Calculated properties

[LDA] GaAl₂As₃ (100) (Imm2), 10.2 Å thick film (remark: doubtful: it includes the strain energy of another functional's geometry): surface energy = 0.9 J/m2
[PET-OMat-S (machine-learned potential)] fcc cobalt (111), 8.1 Å thick film: surface energy = 2.1 J/m2 [experiment: Co (Fm-3m): mean surface energy 2.282 J/m² (high temperature, near melting point)]
[PBE] TiS (P63/mmc), (10-10) surface, 11.3 Å film: surface energy = 1.0 J/m2
[PET-MAD-S 1.6 (machine-learned potential)] FeB-type titanium monosilicide (100) (Pnma), 13.1 Å thick film: surface energy = 2.7 J/m2
[MS2] IrCoSi₂ (100) (P2₁), 9.1 Å thick film (remark: doubtful: it includes the strain energy of another functional's geometry): surface energy = 2.5 J/m2
[RPBE] orthorhombic platinum silicide (001), 5.9 Å thick film (remark: doubtful: it includes the strain energy of another functional's geometry): surface energy = 1.2 J/m2
[PBEsol] IrCoGe₂ (001) (P2₁), 9.6 Å thick film: surface energy = 1.4 J/m2
[SevenNet-l3i5 (machine-learned potential)] ordered Hf₀.₅Zr₀.₅N (11-20) (P-6m2), 7.9 Å thick film: surface energy = 2.0 J/m2
[PBEsol] AgCuIn2S4 (I-4), (100) surface, 11.2 Å film: surface energy = 0.8 J/m2
[LDA] beta-tin (110) (I4₁/amd), 4.1 Å thick film (remark: doubtful: it includes the strain energy of another functional's geometry): surface energy = 0.6 J/m2 [experiment: Sn (I41/amd): mean surface energy 0.68 J/m² (polycrystal)]
[CHGNet 0.3.0 (machine-learned potential)] Al2GaB3N3P3 (P31m), (10-10) surface, 14.3 Å film: surface energy = 0.5 J/m2
[PBE] ordered CuTe₀.₅Se₀.₅ (11-20) (P-6m2), 8.1 Å thick film: surface energy = 0.1 J/m2
[r2SCAN] rutile titanium dioxide (100), 4.6 Å thick film: surface energy = 0.9 J/m2 [experiment: TiO2 (rutile, P42/mnm): mean surface energy 2.2 J/m² (anhydrous surface)]
[r2SCAN] MoGeSi (001) (Cmcm), 4.6 Å thick film (remark: doubtful: it includes the strain energy of another functional's geometry): surface energy = 1.9 J/m2
[LDA] InAlCTe (11-20) (R3m), 3.9 Å thick film (remark: doubtful: it includes the strain energy of another functional's geometry): surface energy = 0.8 J/m2
[MACE-MPA-0+D3(BJ) (machine-learned potential)] RbKCu₂O₄ (010) (Amm2), 7.0 Å thick film: surface energy = 0.4 J/m2
[PBE] stishovite (silica), (100) face, 12.7 Å thick film: surface energy = 1.0 J/m2 [experiment: SiO2 (phase not stated): mean surface energy 0.287 J/m²]
[PBEsol] Ag₂CuIn (100) (I-4m2), 8.1 Å thick film: surface energy = 1.1 J/m2
[MACE-MPA-0 (machine-learned potential)] pyrite-type platinum diphosphide (001) (Pa-3), 11.4 Å thick film: surface energy = 1.3 J/m2
[RPBE] Co₃Mn (111) (Pm-3m), 5.9 Å thick film (remark: doubtful: it includes the strain energy of another functional's geometry): surface energy = 2.2 J/m2
[PET-OMat-S (machine-learned potential)] YbSi (001) (Cmcm), 11.5 Å thick film: surface energy = 1.3 J/m2
[PET-OMat-S (machine-learned potential)] In₂AlN₃ (010) (Imm2), 5.1 Å thick film: surface energy = 1.5 J/m2
[rigid-ion Morse (force field)] h-magnesium oxide (11-20), 5.2 Å thick film: surface energy = 1.2 J/m2 [experiment: MgO (Fm-3m): mean surface energy 1.2 J/m² (approximate)]
[PET-OMAD-S (machine-learned potential)] InGaS₃ (11-20) (R3c), 12.7 Å thick film: surface energy = 0.2 J/m2
[LDA] Mo₂Ga₅ (100) (P4/mbm), 4.6 Å thick film (remark: doubtful: it includes the strain energy of another functional's geometry): surface energy = 1.7 J/m2
[PBE] orthorhombic MgSiN2 (Pna21), (100) surface, 13.3 Å film: surface energy = 1.9 J/m2
[PBEsol] rubidium germanium chloride (100) (P2₁/m), 21.9 Å thick film: surface energy = 0.1 J/m2
[rev-vdW-DF2] PbSi₂ (11-20) (P3m1), 6.3 Å thick film (remark: doubtful: it includes the strain energy of another functional's geometry): surface energy = 0.7 J/m2
[PET-MAD-S 1.6 (machine-learned potential)] rock-salt YS (Fm-3m), (001) surface, 13.8 Å film: surface energy = 0.6 J/m2
[PBEsol] CsPbBr3 (I4/mcm), (100) surface, 16.2 Å film: surface energy = 0.1 J/m2
[SCAN] Ga₃Al₂P₂As₃ (11-20) (R3m), 4.0 Å thick film (remark: doubtful: it includes the strain energy of another functional's geometry): surface energy = 0.7 J/m2
[SevenNet-l3i5 (machine-learned potential)] ScInO₃ (0001) (R-3), 9.6 Å thick film: surface energy = 1.0 J/m2